Crystal, Space group, System, Functional, Remark, Surface energy per unit area [J/m²], experiment
WGe₂ (tungsten germanide), I4/mmm, (001) surface, r2SCAN, -, 1.7, -
SnGeSeS, P2₁/m, (011) surface, r²SCAN+rVV10, -, 0.4, -
In₄Se (indium selenide), I4/m, (231) surface, r²SCAN+rVV10, perhaps lowered by a distortion, 0.4, -
MgCdI₄ (magnesium cadmium iodide), I-4, (101) surface, r²SCAN+rVV10, -, 0.3, -
CdGa₆As₄Se₄, F-43m, (110) surface, r²SCAN+rVV10, -, 0.8, -
CoBe2, P-62m, (10-11) surface, r2SCAN, perhaps lowered by a distortion, 2.4, -
InAlAs₂ (indium aluminum arsenide), R3m, (11-23) surface, r²SCAN+rVV10, -, 1.0, -
Sr₆CaBi₂F₁₀ (strontium calcium bismuth fluoride), Cmmm, (511) surface, r2SCAN, -, 0.5, -
CaO (calcium oxide), P6₃/mmc, (10-10) surface, r2SCAN, -, 0.8, "CaO (Fm-3m): mean surface energy = 1.37 J/m² (powder, 296 K, surface enthalpy from heat of solution, heat of dissolution)"
InGaS₂ (indium gallium sulfide), Pmn2₁, (011) surface, r²SCAN+rVV10, -, 0.6, -
DySc2Ta3N6, P63/mcm, (11-20) surface, r2SCAN, -, 2.3, -
Ti₃Mo₄C₇ (titanium molybdenum carbide), P3m1, (01-13) surface, r2SCAN, -, 2.7, -